| Crystal | Space group | Method | Quadrupole coupling size (Co) [MHz] | Highest NQR line (Co) [MHz] | Field gradient Vzz (Ga) [×10²¹ V/m²] | Field gradient's asymmetry (Ga) | Quadrupole coupling size (Ga) [MHz] | Highest NQR line (Ga) [MHz] |
|---|---|---|---|---|---|---|---|---|
| La3CoGa3Ge2 | #189 | r2SCAN | 49.1 | 10.5 | -8.66 | 0.13 | 35.8 | 18.0 |